Calculated properties

alpha-quartz SiO2 in P3221, Zr on Si's site next to interstitial O, net spin 1 μB at charge -1 and 0 μB at charge -2, in a metastable form at charge -2 / HISS (remark: one vibration describes it poorly; such values missed their lab check) / Huang Rhys factor (charge -1, from the geometry of charge -2) 49 / effective phonon energy (charge -1, along the -1/-2 configuration coordinate) 44 meV / Huang Rhys factor (charge -2, from the geometry of charge -1) 41 / effective phonon energy (charge -2, along the -1/-2 configuration coordinate) 56 meV
α-alumina in R-3c, interstitial nitrogen, μ_tot(q = +2) = 1 μB, μ_tot(q = +1) = 2 μB / HISS (remark: the same atoms are lower as another defect; a lower electronic state was found; one vibration describes it poorly; such values missed their lab check) / Huang Rhys factor (charge +2, from the geometry of charge +1) 27 / effective phonon energy (charge +2, along the +2/+1 configuration coordinate) 110 meV / Huang Rhys factor (charge +1, from the geometry of charge +2) 110 / effective phonon energy (charge +1, along the +2/+1 configuration coordinate) 53 meV
beta-gallium oxide in C2/m, phosphorus-for-oxygen substitution, on the O site with 4 Ga neighbours at a mean 2.01 Å, and after taking an electron on the O site with 3 Ga neighbours at a mean 1.87 Å, net spin 0 μB at charge +7 and 1 μB at charge +6 / HISS (remark: it has rearranged away from the named sites; the same atoms are lower as another defect; one charge is never the lowest (negative U); an unsure charge correction; one vibration describes it poorly; from an extrapolated curve; such values missed their lab check) / Huang Rhys factor (charge +6, from the geometry of charge +7) 92
wurtzite aluminum nitride in P6_3mc, osmium-for-aluminum substitution, μ_tot(q = -1) = 2 μB, μ_tot(q = -2) = 3 μB / r²SCAN (remark: one vibration describes it poorly; such values missed their lab check) / Huang Rhys factor (charge -1, from the geometry of charge -2) 59 / effective phonon energy (charge -1, along the -1/-2 configuration coordinate) 12 meV / Huang Rhys factor (charge -2, from the geometry of charge -1) 72 / effective phonon energy (charge -2, along the -1/-2 configuration coordinate) 16 meV
m-hafnium oxide, magnesium-for-hafnium substitution complexed with an oxygen vacancy, O site with 3 Hf ligands, mean bond length 2.08 Å, net spin moment 0 μB when the charge is +2 and 1 μB when it is +1 / HISS (remark: one charge is never the lowest (negative U); one vibration describes it poorly; from an extrapolated curve; such values missed their lab check) / Huang Rhys factor (charge +2, from the geometry of charge +1) 43
monoclinic zirconia, gold-for-zirconium substitution, μ_tot(q = +1) = 0 μB, μ_tot(q = 0) = 1 μB / HISS (remark: one charge is never the lowest (negative U); one vibration describes it poorly; from an extrapolated curve; such values missed their lab check) / Huang Rhys factor (charge +1, from the geometry of charge 0) 46